We ran time-dependent r2SCAN on rhodium silicide (Pnma) and found that its main peak position of the TDDFT energy-loss function is 22.6 eV.
We ran time-dependent r2SCAN on VRh4Pt4 (I4/mmm) and found that its main peak position of the TDDFT energy-loss function is 33.8 eV.